First-principles data

## CuAlCr4S8 (F-43m), -2% biaxial strain in the (111) plane
PBE results
net magnetic moment μ: 0.85 μB per atom